DFT results

Calculations on gaseous Si(NsBu2)⁻ (triplet, anion of: (di-sec-butylamido)silicon) with PBE0-D3(BJ)//ωB97X-D3(BJ) (remark: the singlet is spin-contaminated, so the true gap may differ much; a ground state's spin is unsure) yield a S–T gap E_singlet − E_triplet (without ZPVE) of 0.10 eV.